Computed values

Crystal; Space group; Functional; Formation energy [eV per atom]
YGaCl6; R-3; DFT-HSE06; -1.73